Computed values

bare Cu(111), surface Cu atom (bonded to 9 Cu, and to F of the adsorbate; 0.1 Å above the adsorbate-free surface's top heavy atom; one of 2 alike) beside intact adsorbed GaF3, coverage 1.14 per nm² / r2SCAN on r2SCAN+rVV10 geometries / Bader charge of Cu (ground state): 0.19 e / Bader charge of Cu (with the core hole, counting its charge): 0.70 e
TiC [Fm-3m], added Cu atom, having taken the site of one C, which it pushed off / r²SCAN / Bader charge of Cu: -0.49 e / magnetic moment of Cu: 0 μB / relaxation volume: 16.4 Å³ / shortest Cu-C distance: 1.99 Å / shortest Cu-Ti distance: 2.36 Å